DFT results

[DFT (r2SCAN)] tetragonal AlInCo2Ir2Hf2 in P-4m2, Zn_Co, 1/8 substitution: average DOS within approximately ±0.4 eV of the Fermi level = 0.324 states/eV per atom, spin polarization P close to the Fermi level = 57.35 %, net spin magnetic moment per cell = 7.016 μ_B, highest spin moment of any atom = 1.370 μ_B